ordered In0.5Al0.5Sb (space group P-4m2, tetragonal), +1.5% shear strain between [001] and [110]; DFT-LDA; conduction-band effective mass: 0.04 m_0
ordered GaP0.6As0.4 (space group R3m, rhombohedral); PBEsol+D3(BJ); conduction-band effective mass: 0.19 m_0